Simulation summary

HSE06 + Boltzmann transport with a constant mean free path predicts that hexagonal LuPdIn (P-62m, #189) (r2SCAN structure) (remark: the same calculation in r2SCAN missed its lab check; the mean Hall coefficient's sign depends on the scattering that is assumed; so anisotropic that a polycrystal's value can lie far from the mean) has a 295 K ordinary Hall coeff. (low field, B along a, − for electrons, + for holes) of 0.432 ×10⁻¹⁰ m³/C, an initial slope dρ_H/dB of the ordinary Hall resistivity at 295 K for B ∥ c (negative if electron-like) of -2.25 ×10⁻¹⁰ m³/C and a low-field ordinary Hall constant at 295 K, averaged over field directions (positive if hole-like) of -0.463 ×10⁻¹⁰ m³/C.
r²SCAN+SOC + Boltzmann transport with a constant mean free path gives triclinic Rh3Ga5 (P-1, #2) (r2SCAN structure, axes a < b < c) (remark: the same calculation in r2SCAN missed its lab check; a component's sign depends on the scattering that is assumed) a low-field ordinary Hall constant at 295 K, averaged over field directions (positive if hole-like) of 1.13 ×10⁻¹⁰ m³/C.
LAK + Boltzmann transport with a constant relaxation time gives rhombohedral Ni2AuSn4 (R-3m, #166) (r2SCAN structure) (remark: the same calculation in r2SCAN missed its lab check on Hall coefficients for a constant mean free path; the mean Hall coefficient's sign depends on the scattering that is assumed; so anisotropic that a polycrystal's value can lie far from the mean) a 295 K ordinary Hall coeff. (low field, B along a, − for electrons, + for holes) of 1.84 ×10⁻¹⁰ m³/C, an initial slope dρ_H/dB of the ordinary Hall resistivity at 295 K for B ∥ c (negative if electron-like) of 1.73 ×10⁻¹⁰ m³/C and a low-field ordinary Hall constant at 295 K, averaged over field directions (positive if hole-like) of 1.80 ×10⁻¹⁰ m³/C.
LAK + Boltzmann transport with a constant relaxation time gives Chevrel phase LiMo6Se8 (r2SCAN structure) (remark: the same calculation in r2SCAN missed its lab check on Hall coefficients for a constant mean free path; the mean Hall coefficient's sign depends on the scattering that is assumed) a 295 K ordinary Hall coeff. (low field, B along a, − for electrons, + for holes) of -1.69 ×10⁻¹⁰ m³/C, an initial slope dρ_H/dB of the ordinary Hall resistivity at 295 K for B ∥ c (negative if electron-like) of 2.64 ×10⁻¹⁰ m³/C and a low-field ordinary Hall constant at 295 K, averaged over field directions (positive if hole-like) of -0.248 ×10⁻¹⁰ m³/C.
LAK + Boltzmann transport with a constant mean free path predicts that rhombohedral Cu9S5 (r2SCAN structure) (remark: the same calculation in r2SCAN missed its lab check; so anisotropic that a polycrystal's value can lie far from the mean) has a 295 K ordinary Hall coeff. (low field, B along a, − for electrons, + for holes) of 12.0 ×10⁻¹⁰ m³/C, an initial slope dρ_H/dB of the ordinary Hall resistivity at 295 K for B ∥ c (negative if electron-like) of 13.8 ×10⁻¹⁰ m³/C and a low-field ordinary Hall constant at 295 K, averaged over field directions (positive if hole-like) of 12.6 ×10⁻¹⁰ m³/C.
HSE06 + Boltzmann transport with a constant relaxation time gives tetragonal CaAu4Cd2 (I4/mmm, #139) (r2SCAN structure) (remark: the same calculation in r2SCAN missed its lab check on Hall coefficients for a constant mean free path; a component's sign depends on the scattering that is assumed) a 295 K ordinary Hall coeff. (low field, B along a, − for electrons, + for holes) of 1.91 ×10⁻¹⁰ m³/C, an initial slope dρ_H/dB of the ordinary Hall resistivity at 295 K for B ∥ c (negative if electron-like) of 3.30 ×10⁻¹⁰ m³/C and a low-field ordinary Hall constant at 295 K, averaged over field directions (positive if hole-like) of 2.38 ×10⁻¹⁰ m³/C.
LAK + Boltzmann transport with a constant relaxation time gives LuZnSn2 (P4/nmm) (r2SCAN structure) (remark: the same calculation in r2SCAN missed its lab check on Hall coefficients for a constant mean free path) a 295 K ordinary Hall coeff. (low field, B along a, − for electrons, + for holes) of 0.902 ×10⁻¹⁰ m³/C, an initial slope dρ_H/dB of the ordinary Hall resistivity at 295 K for B ∥ c (negative if electron-like) of 0.979 ×10⁻¹⁰ m³/C and a low-field ordinary Hall constant at 295 K, averaged over field directions (positive if hole-like) of 0.928 ×10⁻¹⁰ m³/C.
r²SCAN + Boltzmann transport with a constant relaxation time predicts that orthorhombic NbRuP (Pnma, #62) (r2SCAN structure, axes b < a < c) (remark: this method missed its lab check on Hall coefficients for a constant mean free path; so anisotropic that a polycrystal's value can lie far from the mean) has a 295 K ordinary Hall coeff. (low field, B along a, − for electrons, + for holes) of -0.009 ×10⁻¹⁰ m³/C, a 295 K ordinary Hall coeff. (low field, B along b, − for electrons, + for holes) of -10.8 ×10⁻¹⁰ m³/C, an initial slope dρ_H/dB of the ordinary Hall resistivity at 295 K for B ∥ c (negative if electron-like) of -12.2 ×10⁻¹⁰ m³/C and a low-field ordinary Hall constant at 295 K, averaged over field directions (positive if hole-like) of -7.67 ×10⁻¹⁰ m³/C.
r²SCAN+SOC + Boltzmann transport with a constant mean free path gives tetragonal LuOs2Si2 (I4/mmm, #139) (r2SCAN structure) (remark: the same calculation in r2SCAN missed its lab check) a 295 K ordinary Hall coeff. (low field, B along a, − for electrons, + for holes) of 1.55 ×10⁻¹⁰ m³/C, an initial slope dρ_H/dB of the ordinary Hall resistivity at 295 K for B ∥ c (negative if electron-like) of 1.93 ×10⁻¹⁰ m³/C and a low-field ordinary Hall constant at 295 K, averaged over field directions (positive if hole-like) of 1.68 ×10⁻¹⁰ m³/C.
r²SCAN+SOC + Boltzmann transport with a constant mean free path predicts that half-Heusler LiInSn (r2SCAN structure) (remark: the same calculation in r2SCAN missed its lab check; its Fermi surface is small, so slight doping could change this greatly) has an ordinary R_H at 295 K (low-field limit, negative if electron-like) of -159 ×10⁻¹⁰ m³/C.
LAK + Boltzmann transport with a constant mean free path predicts that OsGe2 (C2/m) (r2SCAN structure, axes b < c < a) (remark: the same calculation in r2SCAN missed its lab check; its Fermi surface is small, so slight doping could change this greatly; it has a gap, or nearly one, in some functional, so may be no metal; a component's sign depends on the scattering that is assumed; so anisotropic that a polycrystal's value can lie far from the mean) has a low-field ordinary Hall constant at 295 K, averaged over field directions (positive if hole-like) of -29.0 ×10⁻¹⁰ m³/C.
r²SCAN + Boltzmann transport with a constant mean free path gives Zr5CuSn3 (P63/mcm) (r2SCAN structure) (remark: this method missed its lab check; a component's sign depends on the scattering that is assumed; may not be converged; the bands' parts of the mean Hall coefficient nearly cancel, so unequal scattering could change even its sign; so anisotropic that a polycrystal's value can lie far from the mean) a 295 K ordinary Hall coeff. (low field, B along a, − for electrons, + for holes) of 0.497 ×10⁻¹⁰ m³/C, an initial slope dρ_H/dB of the ordinary Hall resistivity at 295 K for B ∥ c (negative if electron-like) of 3.27 ×10⁻¹⁰ m³/C and a low-field ordinary Hall constant at 295 K, averaged over field directions (positive if hole-like) of 1.42 ×10⁻¹⁰ m³/C.